Computed values

At the r2SCAN meta-GGA level, the (101) surface of Co2TiSi (space group Pnma) shows a work function of 3.80 eV.

At the r2SCAN meta-GGA level, the Co1 In1 Rh2(3 3 1) surface (space group No. 225) shows a work function of 4.46 eV.

According to r2SCAN meta-GGA, the (111) surface of Ni2FeGa (space group Fm-3m) has a work function of 4.78 eV.

According to r2SCAN meta-GGA, the Os1 Si1 Zr1(20-21) surface (space group No. 189) has a work function of 4.21 eV.